First-principles data

r2SCAN meta-GGA run on wurtzite GaN (P63mc), Sc on Ga's site next to interstitial H, charge +1 (remark: such values missed their lab check, which had only other elements) finished: Ga 2p binding-energy shift from the defect-free crystal in the initial-state approximation (average of 3 atoms 2.2 Å from the defect center) = 0.81 eV, Ga 2p binding-energy shift from the defect-free crystal in the initial-state approximation (average of 3 atoms 4.0 Å from the defect center) = 0.40 eV
r2SCAN meta-GGA run on monoclinic gallium oxide, pair made of a substitutional lithium impurity at the gallium site and a substitutional fluorine impurity at the oxygen site, charge -1, on the O site with 3 Ga at 1.84 to 1.94 Å and the Ga site with 4 O at 1.84 to 1.87 Å (remark: such values missed their lab check, which had only other elements) finished: Ga 2p binding-energy shift from the defect-free crystal in the initial-state approximation (average of 2 atoms 2.7 Å from the defect center) = 0.06 eV, Ga 2p binding-energy shift from the defect-free crystal in the initial-state approximation (average of 2 atoms 3.1 Å from the defect center) = -0.70 eV, Ga 2p binding-energy shift from the defect-free crystal in the initial-state approximation (average of 2 atoms 3.7 Å from the defect center) = -0.60 eV, Ga 2p binding energy shift relative to defect-free bulk in the initial-state approximation (single atom 4.0 Å from the defect centre) = -0.55 eV